1. ReSiTa2 (P42/n), without spin polarization: DFT (r2SCAN) density 15.06 g/cm³, cohesive energy 7.51 eV/atom, states at Fermi level 0.453 per eV per atom
2. AlBO5V (P-1): r2SCAN+U volume 8.7 Å³ per atom
3. Be6Fe5Ni2 (R-3m): DFT-PBEsol volume 9.1 Å³ per atom
4. FeMgMnS3 (P4/nmm): r2SCAN+rVV10 energy of formation -1.09 eV per atom